Ga5AlN3Sb3 (space group Cm) was studied in LDA, where its DOS within ~0.4 eV of EF equals 0.213 states/eV per atom.
Within PBEsol, Ga7N6Sb (space group R3m) is found to have a DOS within ~0.4 eV of EF of 0.096 states/eV per atom.
V3FeCo4 (space group I4/mmm) was studied in PBEsol, where its DOS within ~0.4 eV of EF equals 1.121 states/eV per atom and its maximum local spin moment equals 1.210 μB.
ZnVO3 (space group R-3) was studied in N12, where its DOS within ~0.4 eV of EF equals 0.526 states/eV per atom, its degree of spin polarisation around EF equals 80.23 % and its maximum local spin moment equals 1.384 μB.
La2Fe17 (space group R-3m) was studied in PBEsol, where its DOS within ~0.4 eV of EF equals 1.425 states/eV per atom, its degree of spin polarisation around EF equals -5.34 % and its maximum local spin moment equals 2.443 μB.
Within PBEsol, CaMg5GaSn (space group C2/c) is found to have a DOS within ~0.4 eV of EF of 0.370 states/eV per atom, a VRH shear modulus G of 23.10 GPa, a VRH Young's modulus of 58.26 GPa, a Voigt-Reuss-Hill Poisson ratio ν_VRH of 0.261, a polycrystalline longitudinal sound velocity of 4.861 km/s and an isotropic aggregate VS of 2.764 km/s.
Cu2ZnPbTe4 (space group Aem2) (on the lattice of Cu2ZnGeTe4) was studied in r2SCAN, where its DOS within ~0.4 eV of EF equals 0.382 states/eV per atom.
Pt3In2 (space group P63/mmc) (-3% uniaxial strain along [1-100]) was studied in PBEsol (remark: doubtful), where its DOS within ~0.4 eV of EF equals 0.220 states/eV per atom.
Within vdW-DF2, IrIn2BiO8 (space group Cmmm) (+1.6% biaxial strain in the (001) plane, other dimensions held) is found to have a DOS within ~0.4 eV of EF of 0.267 states/eV per atom, a degree of spin polarisation around EF of 14.59 % and a maximum local spin moment of 0.822 μB.
Within PBEsol, TiMoCo8Al2 (space group P3m1) is found to have a DOS within ~0.4 eV of EF of 1.302 states/eV per atom, a degree of spin polarisation around EF of -8.01 %, a VRH shear modulus G of 88.54 GPa, a VRH Young's modulus of 235.1 GPa, a C11 of 386.3 GPa and a C12 of 166.3 GPa.
Within HSE06, RhSn4 (space group P3121) (at 2 GPa) is found to have a DOS within ~0.4 eV of EF of 0.244 states/eV per atom.
Within LDA, Fe3Pt2PdNi6 (space group Pmm2) (at 10 GPa) is found to have a DOS within ~0.4 eV of EF of 1.027 states/eV per atom, a degree of spin polarisation around EF of -51.84 % and a maximum local spin moment of 2.865 μB.
W3Ti2Si2C7 (space group R3m) (+2% uniaxial strain along [0001]) was studied in r2SCAN-L, where its DOS within ~0.4 eV of EF equals 0.408 states/eV per atom.
CdScPdNi (space group P42/mmc) was studied in r2SCAN, where its DOS within ~0.4 eV of EF equals 0.597 states/eV per atom and its energy per atom referenced to the F-43m atomic arrangement equals 64.07 meV atom⁻¹.
Within N12, Zn2SnAs3 (space group Cm) (Imm2 order) is found to have a DOS within ~0.4 eV of EF of 0.419 states/eV per atom.
Within TPSS, NiCo3Si8 (space group Cmmm) (-2.4% biaxial strain in the (001) plane) is found to have a DOS within ~0.4 eV of EF of 0.264 states/eV per atom.